Within dielectric-dependent range-separated hybrid r2SCAN, neighbouring Bi_B + V_N pair in unsupported monolayer h-BN is found to have an equilibrium charge state at midgap of 0.00 e, a most positive stable charge state of 1 e and a lower end of the range of stable charges of -1 e.
A Hf–Ge defect pair (Hf<sub>Al</sub>–Ge<sub>Al</sub>) in w-AlN (charge +1, spin 1/2, about C1 symmetry, nucleus: Al with 4 N at 1.87 to 1.90 Å, 3.15 Å from the atom with the most spin) was studied in DD-PBE0 on HSE06 geometries (remark: this charge is never the stable one), where its aluminum-27 nuclear quadrupole coupling eQV_zz/h equals -2.80 MHz and its integrated spin magnetization in the atom's Voronoi volume equals 0.010 electrons.
Within r²SCAN, an O atom (bonded to 3 Ga; 3.15 Å from the defect) at interstitial H (charge -1; as H on metal; nearest metals Ga at 1.6 Å, Ga at 2.6 Å, Ga at 2.7 Å, Ga at 2.8 Å and Zn at 2.9 Å) in Ga-Zn-O in the amorphous phase (Ga:Zn at. ratio 5:1) (remark: such values missed their lab check; a learned potential made the glass; usually not the lowest form at this charge) is found to have a ¹⁷O C_Q of 4.40 MHz and an electric-field-gradient (EFG) asymmetry η of 0.87.
Within optB88-vdW//rev-vdW-DF2, the reaction Ru(cymene)(tmm)* + O* → Ru(CH2C(CH)CH2)(cymene)* + OH* on Ru(0001) precovered with 5.0 O per nm² (1.59 nm² cell, cymene: p-cymene, tmm: trimethylenemethane) (remark: the same calculation in rev-vdW-DF2 missed its lab check on clean surfaces' barriers) is found to have an activation barrier from reactants adsorbed at infinite separation of 0.96 eV.
The recoil ejection of F from the surface of fluorinated α-Al<sub>2</sub>O<sub>3</sub>(0001) with 5.1 singly coordinated and 5.1 bridging F per nm² (single recoil event of 14.99 eV, F knocked outward at 0° to the surface normal, starting 2.33 Å below the highest atom, 3 F-Al bonds to the substrate, 1.37 nm² supercell at 0 K) was studied in r2SCAN molecular dynamics, where its normal kinetic energy of the F atom at 4.41 fs equals 14.08 eV, its normal kinetic energy of the F atom at 9.07 fs equals 11.75 eV, its normal kinetic energy of the F atom at 13.39 fs equals 8.83 eV, its normal kinetic energy of the F atom at 19.45 fs equals 5.75 eV, its normal kinetic energy of the F atom at 26.44 fs equals 3.97 eV and its normal kinetic energy of the F atom at 35.99 fs equals 2.65 eV.
Within r2SCAN+rVV10, an orthorhombic (Pca2_1) ZrO<sub>2</sub>(001) ferroelectric capacitor with C-terminated TaC(111) electrodes at zero bias (thickness: 8 cation planes, electrodes: TaC (B1) strained to the film, model: abrupt single-domain, P reference: cubic fluorite) (remark: the same calculation in HSE06 missed its lab check; an electrode reconstructed) is found to have an electron Schottky barrier height with polarization pointing toward the interface of 2.27 eV and a p-type SBH (polarization into the interface) of 2.19 eV.
Within PBEsol, diffusion of the pair of substitutional Cu and a vacancy on Ti sites along the Σ5 (210)[001] symmetric tilt grain boundary in rock-salt TiN (remark: not checked against measurements) is found to have a defect segregation energy, E<sub>seg</sub>, from the TiN bulk to the boundary (negative for attraction) of -1.22 eV.
A Ga atom (bonded to 4 O; 3.04 Å from the defect) at interstitial H (charge +1; as a hydroxyl; nearest metals Ga at 2.3 Å, In at 2.8 Å, Ga at 3.0 Å, Zn at 3.1 Å and Ga at 3.2 Å) in a-InGaZnO (In:Ga:Zn = 1:4:1) was studied in HSE06 on r2SCAN geometries (remark: such values missed their lab check; a learned potential made the glass; includes a lasting rearrangement of the glass), where its ⁷¹Ga quadrupole coupling C_Q (eQV_zz/h) equals 13.6 MHz.
Within ωB97X-D3(BJ), the gas-phase protolysis Pt(CH3)Cl(CO)2 + HCl → PtCl2(CO)2 + CH4 is found to have a molar activation entropy from infinitely separated reactants along the singlet reaction path at 1 bar and 298 K of -143.5 J/(mol K) and a ΔE<sub>ZPE</sub> (singlet TS minus separated reactants) of 0.2 kJ/mol.
The reaction Si-N + HCl → Si-Cl + H-N of one molecule with one Si-N bond in SiN:H (Si-rich, amorphous, H content 13 at.%, model Si<sub>52</sub>N<sub>56</sub>H<sub>16</sub>) (at one 1.76 Å bond picked for a low product, with the attacked Si bonded to 1 H, 2 N and 1 Si, and the leaving N to 3 Si at angles of 119° and 125° to the bond) was studied in transition-state theory on r2SCAN+rVV10 (remark: not checked against measurements; the glass is a bond-switching model; the highest of 2 saddles; leaves out any barrier to the bond's final parting; a higher saddle may lie on the way; no tunnelling or back reaction), where its base-10 logarithm of the ZPE-inclusive rate prefactor in s⁻¹ at 900 °C equals 11.2.
antipolar orthorhombic Pbca HfO<sub>2</sub> with cation fractions of 6.25% lanthanum and 6.25% tantalum (epitaxially strained to the (001) plane of the polar phase at +2% biaxial strain, in its own lowest-energy orientation, single Hf<sub>28</sub>La<sub>2</sub>Ta<sub>2</sub>O<sub>64</sub> SQS) was studied in r2SCAN+rVV10, where its effective CN of La equals 6.8, its d<sub>mean</sub>(La), bond length equals 2.388 angstrom, its effective CN of Hf equals 6.7, its d<sub>mean</sub>(Hf), bond length equals 2.150 angstrom, its effective CN of Ta equals 6.7 and its d<sub>mean</sub>(Ta), bond length equals 2.063 angstrom.
Within RPBE, an O vacancy near the interface of SiO2 on Si(110) (0.1 Å into the Si from interface 1, total charge 0, reaction: Si-Si + H2 → Si-H + H-Si) (remark: one path at one site in one model; not checked against measurements) is found to have an E<sub>a</sub> (forward) of 2.20 eV, an E<sub>a</sub>,rev of 2.30 eV and a reaction energy ΔE<sub>r</sub> (E<sub>FS</sub> − E<sub>IS</sub>) of -0.10 eV.
The etch step (*N)2(*NH)Si(CF3) + HCl(g) → (*N)2(*NH)SiCl + CHF3(g) (HCl replacing CF3) on β-Si3N4(0001) with 6.0 NH2 and 6.0 NH per nm² (1.50 nm² cell) was studied in r2SCAN+rVV10 (remark: a proton is already shared or passed in the adsorbed state), where its zero-point vibrational energy (ZPVE) correction to the barrier height from the adsorbed state equals -0.19 eV and its zero-point vibrational energy (ZPVE) correction to the pre-reaction adsorption energy equals 0.16 eV.
O on S's site next to P on S's site in 2H-MoS2 (P63/mmc) (2H polytype, at the measured lattice, charge -1, C3v symmetry, local vibrational mode: the 2nd highest of 3, 2-fold degenerate) was studied in r²SCAN (remark: may lie within the host's longitudinal optical band), where its fractional contribution of the defect's oxygen atom to the kinetic energy of the mode equals 0.87, its largest single-atom fractional contribution to the mode kinetic energy among the 3 Mo neighbors 2.06 Å away from the O of the defect equals 0.04, its 2nd largest fractional contribution to the mode kinetic energy among the 3 Mo neighbours 2.06 Å away from the O of the defect equals 0.03 and its fraction of the mode's kinetic energy on a Mo atom 2.06 Å from the defect's O atom (3rd largest fraction among 3 such atoms) equals 0.03.
Within r²SCAN, Ni at the Σ9 symmetric tilt GB in fcc Rh with boundary plane (221) and tilt axis [1-10] (occupying Rh lattice sites, 4.62 solutes per nm²) is found to have a nearest-neighbour Ni–Rh spacing (minimum) of 2.59 angstrom, a shortest Ni–Ni interatomic distance of 2.69 angstrom, a net Bader charge of the Ni solute atom of 0.24 e and an extra boundary-normal displacement of the grains compared with the clean boundary (positive = expansion) of -0.08 angstrom.
the reaction SiH2I2* → SiH2I* + I* on Si-terminated MnP-type RhSi(011) (axes b < a < c) precovered with 4.4 CH2CHCH2 per nm² (1.58 nm² surface supercell) was studied in harmonic transition-state theory on rev-vdW-DF2 (remark: this method missed its lab check on clean surfaces' barriers; the layer rearranges into a higher form than its reference, and a lower one may exist; a lower path may have been missed; the saddle is mainly another motion than the bond's breaking), where its lg(k<sub>fwd</sub>/s⁻¹) at 200 °C equals -7.2, its lg(k<sub>fwd</sub>/s⁻¹) at 300 °C equals -3.8, its lg(k<sub>fwd</sub>/s⁻¹) at 400 °C equals -1.4, its log10 of the backward rate constant in site⁻¹ s⁻¹ at 300 °C and unit coverages equals -6.1 and its log10 of the reactive sticking probability at 300 °C, assuming no blocking by the layer equals -16.9.
C on O's site near the interface of amorphous HfO2 on amorphous InGaZnO4 (1.0 Å into the amorphous InGaZnO4 from interface 2) was studied in TASK (remark: one site in one model; one charge is only metastable; the glass itself may hold the carrier; the same calculation in HSE06 missed its lab check), where its trap energy E<sub>T</sub> − E<sub>V</sub> for the +4/-2 transition, with respect to the a-InGaZnO<sub>4</sub> valence band equals 2.59 eV and its trap energy E<sub>T</sub> − E<sub>V</sub> for the -1/-2 transition, with respect to the a-InGaZnO<sub>4</sub> valence band equals 2.49 eV.
the reaction TaCl5* + Si* → TaCl4* + SiCl* on Si-terminated TaSi2(10-12) precovered with 11.8 Si per nm² (1.53 nm² cell) was studied in harmonic transition-state theory on r2SCAN+rVV10//rev-vdW-DF2 (remark: the same calculation in rev-vdW-DF2 missed its lab check on clean surfaces' barriers; a ligand has nearly left the adsorbed molecule; the surface itself rearranges; may be too fast, as any rise to the separated fragments isn't counted), where its log₁₀(k<sub>1</sub>/s⁻¹), forward step, per site with θ = 1 for each adsorbed reactant, T = 200 °C equals 4.0, its log₁₀(k<sub>1</sub>/s⁻¹), forward step, per site with θ = 1 for each adsorbed reactant, T = 300 °C equals 5.5 and its log₁₀(k<sub>1</sub>/s⁻¹), forward step, per site with θ = 1 for each adsorbed reactant, T = 400 °C equals 6.6.
Au replacing Si at a full screw dislocation in Si (Fd-3m, #227) (Burgers vector 1/2⟨110⟩, line along ⟨110⟩, core structure: glide set, reconstructed with a double period, one defect per 15.4 Å of line) was studied in r²SCAN, where its nearest-neighbor distance of Au in bulk, q = 0 equals 2.42 angstrom, its Löwdin charge of Au in the bulk, charge state 0 equals 0.69 e, its m<sub>Hirshfeld</sub>(Au) in the bulk, q = 0 equals 0.56 μ_B and its ΔV<sub>rel</sub> (bulk, q = 0) equals 3.2 Å^3.
Al(CH3)2 adsorbed on Al/Co-terminated CoAl(110) precovered with 6.6 Cl per nm² (0.91 nm² cell) was studied in r2SCAN+rVV10//rev-vdW-DF2 (remark: the same calculation in rev-vdW-DF2 missed its lab check on clean surfaces; an adsorbed state may be short-lived; the slab's lower magnetic state isn't used; it binds differently on the clean surface), where its weakening of adsorption relative to the clean surface (positive if weaker) equals 0.04 eV.
Within HSE06 ΔSCF, an O atom (bonded to 3 Zn at 1.88 to 2.00 Å and 1 Sn at 2.24 Å; bonded to the added Sn; 6.1 Å into the amorphous InGaZn4O7 from the other interface) at Sn on Zn's site with added H (charge +1; 6.2 Å into the amorphous InGaZn4O7 from the interface) in a stack of amorphous Al2O3 on amorphous InGaZn4O7 (remark: atoms' shifts narrowly missed their lab check; one small model of the interface; includes a wider rearrangement of the stack) is found to have an O 1s core-level shift relative to the same atom in the defect-free structure of 0.21 eV.
The reaction O-WCl4* + H2O + H2O → O-WCl3(OH)* + HCl + H2O (co-reactant's ligand exchange; following O-H* + WCl5 → O-WCl4* + HCl; the grafted W is bonded to one O and one OH of the surface) on α-cristobalite SiO2(101) with 4.9 single silanols per nm² (1.63 nm² cell) was studied in HSE06-D3(BJ)//r2SCAN+rVV10 with a ωB97M-V cluster correction (remark: r2SCAN+rVV10 missed its lab check on barriers; a higher saddle may lie on the way; a lower path may exist; the saddle may be that of another motion), where its activation energy from the adsorbed state equals 1.35 eV, its relative energy of the transition state (zero = separated reactants) equals -0.72 eV, its reverse reaction barrier measured from an intermediate equals 0.99 eV and its E<sub>a</sub>,overall incl. desorption (largest energy increase from any state to a later one) equals 2.15 eV.
Within HISS, interstitial Si near the interface of Si4O5N2 on Si(001) (in a-Si<sub>4</sub>O<sub>5</sub>N<sub>2</sub>, 0.3 Å from interface 1, nearest neighbours 1 N + 3 Si (q = +2) and 1 O + 2 Si (q = -2)) (remark: one site in one model; a metastable level in HSE06; includes a wider rearrangement of the stack; the defect moves or rebonds away from this site; not converged with the cell's size; the same calculation in HSE06 missed its lab check) is found to have a thermodynamic charge-state transition energy (+2/+1) from the top of the silicon valence band of 0.38 eV.
the gas-phase protolysis Zr(NH2)F3 + NH3 → Zr(NH2)2F2 + HF was studied in PW6B95-D3(BJ)//ωB97X-D3(BJ) (remark: the same calculation in ωB97M-V missed its lab check on transition metals' reaction enthalpies), where its reaction enthalpy ΔH<sub>r</sub> (298 K) equals 112.6 kJ/mol.
A Nb atom occupying an Al lattice site (Nb<sub>Al</sub>) in GaAl<sub>3</sub>P<sub>4</sub> (P-43m, #215) (atomically ordered alloy) was studied in r2SCAN with HSE06 band edges, where its highest stable charge state equals 2 e and its lowest stable net charge equals 0.00 e.
Within HISS, a Ge-site vacancy close to the SiO<sub>2</sub>/Si<sub>0.25</sub>Ge<sub>0.75</sub>(001) interface with relaxed Si<sub>0.25</sub>Ge<sub>0.75</sub> (4.7 Å into Si<sub>0.25</sub>Ge<sub>0.75</sub> from interface 2, local environment 3 Ge + 1 Si) (remark: one site in one model; a nearby site is lower; a lower state of another sort isn't counted; includes a wider rearrangement of the stack; the carrier is trapped on other atoms nearby; not converged with the cell's size; the same calculation in HSE06 missed its lab check) is found to have an effective correlation energy U_eff at charge state 0 of 0.45 eV.
polar orthorhombic (Pca21) Hf<sub>0.5</sub>Zr<sub>0.5</sub>O<sub>2</sub> with La on 12.5% of the cation sites and compensating vacancies on 3.12% of the O sites (Hf<sub>14</sub>Zr<sub>14</sub>La<sub>4</sub>O<sub>62</sub> SQS (one configuration), (111) film strained biaxially by 0%, collective polarization reversal, anions crossing the cation planes, Pbcm-mediated) was studied in r2SCAN+rVV10 (remark: not checked against measurements; includes an atom's hop to another site), where its ferroelectric switching barrier equals 178.2 meV per formula unit, its ΔE between final and initial polarization states, E<sub>final</sub> − E<sub>initial</sub>, with dopants kept on their original sites equals 55.6 meV per formula unit, its P<sub>s</sub> along c (ΔP/2) equals 72.6 μC cm⁻² and its out-of-plane spontaneous polarisation equals 42.1 μC cm⁻².
Within rev-vdW-DF2, AlCl3* → AlCl2* + Cl* on Al/Sc-terminated Al3Sc(111) with 2.5 Me-amd per nm² (2.03 nm² cell, Me-amd: N,N'-dimethylacetamidinate) (remark: the saddle has no imaginary mode on a rigid slab; the layer rearranges into a higher form than its reference, and a lower one may exist) is found to have a d<sub>TS</sub>(Al-Cl), breaking bond of 3.31 angstrom, a net QTAIM charge on the adsorbate in the transition state of -1.47 e and a ΔE<sub>ZPE</sub>‡ for the forward reaction of -0.02 eV.
Within transition-state theory on r2SCAN+rVV10, the reaction O-H* + O-GaEt2* → (O)2GaEt* + C2H6 (later ligand exchange; following O-H* + GaEt3 → O-GaEt2* + C2H6; the grafted Ga is bonded to two O of the surface) on amorphous InGaZnO4 with 6.9 OH per nm² (1.16 nm² cell) (remark: this method missed its lab check on barriers; a higher saddle may lie on the way; a lower path may exist; one patch of a glass that a learned potential made) is found to have a log₁₀ of the first-order rate constant for barrier crossing at 100 °C, in s⁻¹ of -8.9, a log₁₀ of the first-order rate constant for barrier crossing at 200 °C, in s⁻¹ of -4.5, a log₁₀ of the first-order rate constant for barrier crossing at 300 °C, in s⁻¹ of -1.6 and a log₁₀ of the first-order rate constant for barrier crossing at 400 °C, in s⁻¹ of 0.4.
Within optB88-vdW//rev-vdW-DF2, the fragmentation of adsorbed SiH<sub>2</sub>I<sub>2</sub> into adsorbed SiHI<sub>2</sub> and one hydrogen adatom on the Si-terminated (111) face of C54 TiSi<sub>2</sub> precovered with iodine at an areal density of 5.9 atoms/nm² (1.36 nm² surface supercell) (remark: the same calculation in rev-vdW-DF2 missed its lab check on clean surfaces' barriers; the layer has a lower arrangement that the search missed; the surface itself rearranges; only an estimate, as no saddle converged) is found to have a forward barrier E<sub>a</sub>,fwd, referenced to the adsorbed reactant of 1.43 eV and a saddle-point energy with respect to the gaseous reactant of 0.77 eV.
Within r²SCAN, AlAs (F-43m, #216) ([210] tensile deformation with full transverse and shear relaxation) is found to have a relative change in volume ΔV/V<sub>0</sub> under 30% tensile strain of 6.5 %.
Within LAK ΔSCF on r2SCAN geometries, a Ti atom (bonded to 1 C at 2.23 Å, 1 N at 2.23 Å, 3 Al at 2.68 to 2.94 Å and 1 Hf at 3.20 Å; bonded to the added N; in the electrode's outer plane) at N on O's site (1.7 Å into the monoclinic HfO2(001) from the electrode's outer plane) in a stack of monoclinic-phase HfO<sub>2</sub>(001) capacitor with Ti<sub>3</sub>AlC(001) electrodes (remark: atoms' shifts narrowly missed their lab check; one small model of the interface; atoms move off their sites; the stack's own moments are left out) is found to have a Ti 2p3/2 CEBE (zero at E<sub>F</sub>, scale calibrated to one measured line) of 454.51 eV and a Ti 2p core-level shift relative to the mean binding energy inside the defect-free electrode of 0.40 eV.